Calculated properties

When vanadium replacing Si complexed with F replacing C in 4H-silicon carbide (4H polytype, charge 0, spin 1, on the hexagonal site of Si and the quasi-cubic site of C, about Cs symmetry, nucleus: Si with 4 C at 1.86 to 1.89 Å, 3.05 Å from the atom with the most spin, mean of 2 alike) is calculated with DD-PBE0 on HSE06 geometries (remark: the isotropic part lacks core polarization), the Fermi-contact hyperfine coupling a for silicon-29 is -4.19 MHz and the ²⁹Si anisotropic hyperfine parameter b (with A∥ = a + 2b) is -0.45 MHz.
We ran DD-PBE0 on HSE06 geometries on F on O's site next to N on O's site in HfSiO4 (I41/amd) (charge -1, spin 1/2, about Cs symmetry, nucleus: Si with 1 N at 1.63 Å, 2 O at 1.65 Å and 1 Si at 2.64 Å, with the most spin) (remark: this charge is never the stable one; the isotropic part lacks core polarization) and found that its Fermi-contact hyperfine coupling a for silicon-29 is -527 MHz and its ²⁹Si anisotropic hyperfine parameter b (with A∥ = a + 2b) is -47.0 MHz.
We ran DD-PBE0 on HSE06 geometries on the Se_Si-N_Si complex in Si (silicon) (charge 0, spin 1/2, about C3v symmetry, nucleus: Si with 4 Si at 2.35 to 2.37 Å, 3.75 Å from the atom with the most spin, mean of 6 alike) (remark: the cell is far too small for this state; sensitive to the k-mesh; the isotropic part lacks core polarization) and found that its Fermi-contact hyperfine coupling a for silicon-29 is -13.1 MHz and its ²⁹Si anisotropic hyperfine parameter b (with A∥ = a + 2b) is -0.56 MHz.
When the Cu_i-Ge_Si complex in α-quartz silica (charge +2, spin 1/2, about C1 symmetry, nucleus: Si with 4 O at 1.57 to 1.69 Å, 2.75 Å from the atom with the most spin) is calculated with r2SCAN on HSE06 geometries (remark: the isotropic part lacks core polarization), the Fermi-contact hyperfine coupling a for silicon-29 is 4.77 MHz and the ²⁹Si anisotropic hyperfine parameter b (with A∥ = a + 2b) is -0.46 MHz.
We ran r2SCAN on HSE06 geometries on Ir_Si in beta-silicon nitride (charge -2, spin 1/2, about C1 symmetry, nucleus: Si with 4 N at 1.66 to 1.78 Å, 2.78 Å from the atom with the most spin) (remark: the ground state is unsure; the isotropic part lacks core polarization) and found that its Fermi-contact hyperfine coupling a for silicon-29 is 8.90 MHz and its ²⁹Si anisotropic hyperfine parameter b (with A∥ = a + 2b) is -1.83 MHz.
When Mn_Si in zinc-blende Si0.5Ge0.5 (F-43m) (an ordered alloy, charge +1, spin 1, about Td symmetry, nucleus: Si with 4 Ge at 2.40 Å, 6.79 Å from the atom with the most spin, mean of 12 alike) is calculated with r2SCAN on HSE06 geometries (remark: may be spin-contaminated; the isotropic part lacks core polarization), the Fermi-contact hyperfine coupling a for silicon-29 is 0.04 MHz and the ²⁹Si anisotropic hyperfine parameter b (with A∥ = a + 2b) is 0.20 MHz.
When the C_N-C_N complex in sinoite (disilicon dinitride oxide) (charge 0, spin 1, about C1 symmetry, nucleus: Si with 1 O at 1.63 Å, 2 N at 1.72 to 1.73 Å and 1 C at 1.80 Å, 3.55 Å from the atom with the most spin) is calculated with r2SCAN on HSE06 geometries (remark: the isotropic part lacks core polarization), the Fermi-contact hyperfine coupling a for silicon-29 is 20.0 MHz and the ²⁹Si anisotropic hyperfine parameter b (with A∥ = a + 2b) is -0.71 MHz.